DFT results

When a nanosheet of WS<sub>2</sub> (+2% in-plane uniaxial strain perpendicular to the shortest lattice vector) is calculated with PBE, the computed smallest direct gap is 1.848 eV.
We ran PBEsol on In<sub>2</sub>GaScO<sub>6</sub> (space group R3) (shear strain of +3.6% between the [11-20] and [0001] directions) and found that its electron effective mass is 0.28 m_e.